Task: estimate the r2SCAN+rVV10 result for the reaction O-H* + O-ZrCl3* → (O)2ZrCl2* + HCl (later ligand exchange; following O-H* + ZrCl4 → O-ZrCl3* + HCl; the grafted Zr is bonded to one O and one OH of the surface) on α-cristobalite SiO2(101) with single silanols (one OH per surface Si) at 4.9 per nm² (1.63 nm² cell) (remark: this method missed its lab check on barriers).
Answer: activation energy E_a 0.68 eV, reverse barrier from the adsorbed products 0.11 eV and overall reaction barrier, maximum energy rise from any state to a subsequent state, including product desorption 0.80 eV